crystal  space group  functional  result
Na2TlGaBr4  P2/m  r²SCAN+rVV10  m*_DOS (electrons) 0.75 m_0; conduction band effective density of states Nc at 300 K 1.6e+19 per cm³; E_CB2 − E_CB1 0.06 eV; mh 0.83 m_0; m*_DOS,h 1.1 m_0; effective density of states in the valence band at 300 K 3e+19 per cm³
Li4CoMnO6  C2  r²SCAN+U  m*_DOS (electrons) 11 m_0; conduction band effective density of states Nc at 300 K 9.6e+20 per cm³; energy of the next same-spin conduction band above the lowest conduction band 0.16 eV; mh 4.5 m_0; m*_DOS,h 7.3 m_0; effective density of states in the valence band at 300 K 5e+20 per cm³
Fr2B2S5  Cmcm  r²SCAN+rVV10  m*_DOS (electrons) 1.9 m_0; conduction band effective density of states Nc at 300 K 6.5e+19 per cm³; E_CB2 − E_CB1 0.02 eV; mh 1.5 m_0; m*_DOS,h 1.7 m_0; effective density of states in the valence band at 300 K 5.6e+19 per cm³
K3CdIn3Br8  R-3m  r²SCAN+rVV10  m*_DOS (electrons) 0.98 m_0; conduction band effective density of states Nc at 300 K 2.4e+19 per cm³; E_CB2 − E_CB1 0.32 eV; mh 1.7 m_0; m*_DOS,h 2.4 m_0; effective density of states in the valence band at 300 K 9.1e+19 per cm³
Ba2ZrSeS3  Immm  r²SCAN+rVV10  m*_DOS (electrons) 0.89 m_0; conduction band effective density of states Nc at 300 K 2.1e+19 per cm³; E_CB2 − E_CB1 0.89 eV; mh 0.97 m_0; m*_DOS,h 2.1 m_0; effective density of states in the valence band at 300 K 7.4e+19 per cm³
KLaPuBr6  P-31c  r²SCAN+rVV10  m*_DOS (electrons) 14 m_0; conduction band effective density of states Nc at 300 K 1.3e+21 per cm³; energy of the next same-spin conduction band above the lowest conduction band 0.00 eV; energy separation to the opposite-spin conduction band minimum 0.13 eV; m*_DOS,h 26 m_0; effective density of states in the valence band at 300 K 3.3e+21 per cm³
aluminum arsenite  R-3  r²SCAN+rVV10  m*_DOS (electrons) 5.1 m_0; conduction band effective density of states Nc at 300 K 2.9e+20 per cm³; E_CB2 − E_CB1 0.55 eV; mh 1.2 m_0; m*_DOS,h 1.2 m_0; effective density of states in the valence band at 300 K 3.5e+19 per cm³
C7H4CuN4O3  P-1  r²SCAN+rVV10  m*_DOS (electrons) 15 m_0; conduction band effective density of states Nc at 300 K 1.4e+21 per cm³; energy of the next same-spin conduction band above the lowest conduction band 0.00 eV; energy separation to the opposite-spin conduction band minimum 2.29 eV; mh 4.8 m_0; m*_DOS,h 3.1 m_0
AgPdO2  Pmna  r2SCAN meta-GGA  m*_DOS (electrons) 4.4 m_0; conduction band effective density of states Nc at 300 K 2.3e+20 per cm³; energy of the next same-spin conduction band above the lowest conduction band 0.00 eV; mh 1.4 m_0; m*_DOS,h 4.0 m_0; effective density of states in the valence band at 300 K 2e+20 per cm³
NaAg2GeF8  P2/m  r²SCAN+rVV10  m*_DOS (electrons) 25 m_0; conduction band effective density of states Nc at 300 K 3.2e+21 per cm³; energy of the next same-spin conduction band above the lowest conduction band 2.29 eV; m*_DOS,h 26 m_0; effective density of states in the valence band at 300 K 3.4e+21 per cm³; VB1–VB2 splitting in the spin channel of the VBM 0.25 eV
C18H12N6NiS4  P-1  r²SCAN+rVV10  m*_DOS (electrons) 8.3 m_0; conduction band effective density of states Nc at 300 K 6e+20 per cm³; E_CB2 − E_CB1 0.00 eV; mh 27 m_0; m*_DOS,h 11 m_0; effective density of states in the valence band at 300 K 8.9e+20 per cm³
Cs3LaSb2O6  P-3m1  r2SCAN meta-GGA  m*_DOS (electrons) 5.9 m_0; conduction band effective density of states Nc at 300 K 3.6e+20 per cm³; E_CB2 − E_CB1 0.00 eV; mh 1.8 m_0; m*_DOS,h 3.4 m_0; effective density of states in the valence band at 300 K 1.5e+20 per cm³